Calculated properties

When PdRb2H2 (I4/mmm) is calculated with PET-OMat-S (machine-learned potential), the shear modulus (Hill average) is 7.74 GPa, the Young's modulus (Hill average) is 19.49 GPa, the elastic constant C11 is 27.55 GPa, the elastic constant C12 is 8.44 GPa, the elastic constant C13 is 5.12 GPa and the elastic constant C33 is 29.34 GPa.
We ran PBEsol on stannite-type HgCu2GeTe4 (with the lattice vectors of Cu2HgSnTe4) (remark: without LO-TO splitting) and found that its highest zone-center phonon frequency is 203 cm⁻¹.
When PtTl2Br2Cl4 (I4/mmm) is calculated with PET-OMAD-S (machine-learned potential), the formation energy is -0.77 eV per atom.
When L12 GaPt3 is calculated with r²SCAN (remark: without LO-TO splitting), the highest zone-center phonon frequency is 194 cm⁻¹.
When WTiMo2Te8 (Pmm2) (at 2 GPa) is calculated with HSE06, the calculated band gap is 0.00 eV.
When A15 V3Ir (Pm-3n) (+2.4% biaxial strain in the (111) plane) is calculated with mTASK, the density of states within about 0.2 eV of the Fermi level is 0.443 states/eV per atom.
When AlSH (P1) is calculated with rVV10 (remark: doubtful: the cell may not be fully relaxed), the highest zone-centre vibration of the computed cell is 4282 cm⁻¹.
We ran r²SCAN on ordered In0.6Ga0.4As (Imm2) and found that its density is 5.467 g/cm³, its mean distance to the nearest neighbour is 2.516 Å, its lattice constant a is 4.187 Å, its lattice constant b is 20.94 Å, its lattice constant c is 5.949 Å and its mean distance from In to its 4 nearest neighbours is 2.632 Å.